Calculated properties

La4BiTe7 (P-4m2, tetragonal) by r2SCAN+rVV10 => g(EF) 0.18 per eV per atom
Ca2Mg5Si8O22(OH)2 (C2/m) by r2SCAN meta-GGA => bulk modulus B 86 GPa; vs measured: bulk modulus 85 GPa (tremolite, single crystal, linear P-V fit, DAC single-crystal XRD)
Ba3Zn9Al2 (Immm, orthorhombic) by r2SCAN meta-GGA (remark: metallic, and in good metals electrons carry most of the heat) => ratio of bulk to shear moduli (K/G) 2.15, longitudinal speed of sound 3.39 km/s, vt 1.81 km/s, vm 2.03 km/s, θD 212 K, minimum lattice thermal conductivity 0.48 W/(m·K)
Ba5V5O14 (C2, monoclinic) by r2SCAN+U shifted to the HSE06 gap => calculated onset–gap separation (E_onset − E_gap) 0.02 eV, absorption threshold for vertical transitions at α = 10 μm⁻¹ 2.07 eV, α_direct at λ = 589 nm 19 per μm, theoretical maximum power conversion efficiency of a 0.5 μm thick solar cell from direct absorption 23.0 %